First-principles data

| crystal | symmetry | case | theory | remark | result | measured |
|---|---|---|---|---|---|---|
| AgAl2O3Br | No. 8 | - | WC | doubtful: it includes the strain energy of another functional's geometry | formation energy -1.99 eV per atom | - |
| RbLi2SbBr6 | No. 148 | - | HSE06 | - | calculated band gap 3.70 eV | - |
| dizirconium silicide | No. 194 | - | LDA | - | formation energy -0.69 eV per atom | Zr2Si (CuAl2 type, I4/mcm): formation enthalpy = -50 kcal/mol (298 K) |
| Al5PBi2Sb2 | Imm2 | - | optB86b-vdW | - | electron effective mass 0.06 electron masses | - |
| CaPdNiP2 | I-4m2 | - | PBEsol | - | density of states within about 0.2 eV of the Fermi level 0.416 states/eV per atom; shear modulus (Hill average) 60.65 GPa; Young's modulus (Hill average) 157.3 GPa; elastic constant C11 208.6 GPa; elastic constant C12 63.46 GPa; elastic constant C13 98.61 GPa | - |
| AuAg2Sn | P4/mmm | - | r2SCAN | - | resistivity times mean free path, ρλ (in the basal plane) 9.430 10⁻¹⁶ Ω m²; resistivity times mean free path, ρλ (along c) 10.32 10⁻¹⁶ Ω m² | - |
| Pb2CdS3 | No. 71 | +1.5% (001) biaxial strain | DD-RSH-CAM | - | calculated smallest direct gap 1.738 eV | - |
| In4NP3 | No. 25 | - | r2SCAN+SOC | - | volume 22.8 Å³ per atom | - |
| CaPtIn5 | P4/mmm | - | PET-OMat-S (machine-learned potential) | - | elastic constant C44 22.62 GPa; Poisson's ratio (Hill average) 0.311; longitudinal speed of sound in a polycrystal 3.325 km/s; transverse speed of sound in a polycrystal 1.741 km/s; elastic Debye temperature 199.7 K | - |
| TiMoSi4C6 | No. 25 | - | PBEsol | - | elastic Debye temperature 671.4 K | - |
| VCo3Te4 | No. 215 | - | HSE06 | - | formation energy 0.19 eV per atom | - |
| Hf2AgCu | P4mm | - | PBEsol | - | elastic Debye temperature 278.9 K | - |
| half-Heusler HfPtPb | F-43m | - | PBEsol | - | Poisson's ratio (Hill average) 0.318; longitudinal speed of sound in a polycrystal 3.853 km/s; transverse speed of sound in a polycrystal 1.990 km/s; elastic Debye temperature 237.6 K | - |
| GaAl4PSb4 | No. 160 | +3% (0001) biaxial strain | r2SCAN+SOC | - | volume 28.7 Å³ per atom | - |
| ZnIn2SiO6 | No. 146 | - | RPA@r2SCAN | - | formation energy -2.10 eV per atom | - |
| CoPbF6 | No. 148 | - | r2SCAN | - | bulk modulus 26 GPa | - |